PBEsol predicts that Nb2VCr21 [C2/m, monoclinic] has a volume of 11.7 Å³/atom.